Computed values

With PBEsol, we obtain for the band of the scissor of AsH2 bonded to Ge (one mode per cell) at the reacting site after the step AsH3(g) → AsH2* + H* (at the two atoms of one dimer (bare Ge and bare Ge)) on clean 2×1-reconstructed Ge(001) surface (2.6 nm² per periodic cell) (remark: not checked against measurements; the product may have lower forms) an infrared intensity I⊥ (per cell, field perpendicular to the surface plane) of 0.2 km/mol.

Calculations on silver diffusion by exchange with a vacancy in IrSi (space group Pnma, no. 62) (Ir-site species + V_Ir pair, cell setting with b < a < c) with optB86b-vdW on r²SCAN geometries (remark: the same calculation in r2SCAN missed its lab check; an upper bound) yield an activation energy of diffusion at a fixed vacancy concentration of 2.89 eV.

With PBE0-D3(BJ)/SMD//B3LYP-D4, we obtain for HF + Si(SiH3)3(NHSiH3) → SiF(SiH3)3 + SiH3(NH2) (in water) (1 M undissociated species in pure water, implicit solvent only) (remark: checked against only a few measurements; the continuum hydrates HF too weakly) a reaction Gibbs energy ΔrG at 25 °C of -50.4 kJ mol⁻¹.

Calculations on DEZ on clean RuO2(110) (coverage 0.85 per nm², reacted: split into ZnC2H5 (on O) and C2H5 (on O), 1 Zn-C bond opened) with vdW-DF2 (remark: the same calculation in r2SCAN+rVV10 missed its lab check; other products may be lower) yield a reactive adsorption energy from the gas (negative if exothermic) of -2.76 eV.

Calculations on interstitial Ag in Cu2O (space group Pn-3m) with HSE06 (remark: a lower state may be missing; spin-orbit coupling matters here, and is left out; less sure for a partly filled d or f shell; this method missed its lab check) yield a charge-state transition level (0/+1) referenced to the VBM of 1.40 eV and a charge-state transition level (0/+1) under the CBM of 0.63 eV.

With HISS, we obtain for a substitutional mercury impurity at the indium site (Hg_In) in cubic In2O3 (6-fold O-coordinated In site, mean distance 2.19 Å, total magnetic moment 1 μB for q = 0 and 0 μB for q = -1) (remark: this method missed its lab check) a charge-state transition level (−1/0) referenced to the VBM of 1.86 eV and a charge-state transition level (−1/0) under the CBM of 1.69 eV.

Calculations on outward diffusion of F at the Si-terminated tetragonal MoSi2(112) surface (the most weakly bound atom of an adsorbed layer of 9.7 F atoms/nm² (8 per cell), with the others left on the surface, from its most stable site 2.15 to 4.3 Å deep to that up to 2.15 Å deep) with BEEF-vdW + harmonic transition-state theory on rescaled rev-vdW-DF2 geometries and vibrations (remark: not checked against measurements; a whole plane shifted sideways, so it may depend on the slab's size; a lower route may have been missed) yield a log₁₀ rate constant (s⁻¹) at 200 °C of 7.2, a log₁₀ rate constant (s⁻¹) at 300 °C of 8.2 and a log₁₀ rate constant (s⁻¹) at 400 °C of 8.9.

Calculations on intact adsorbed AlEt3 on amorphous HfO2 bearing 6.7 fluorine atoms per square nanometer (surface concentration Γ = 0.84 nm⁻²) with r²SCAN on r²SCAN+rVV10 geometries (remark: one small patch, and a learned potential made the glass; the surface is metastable, as it has a lower form) yield a ΔE_vac (adsorbate-covered minus adsorbate-free surface) of -0.06 eV.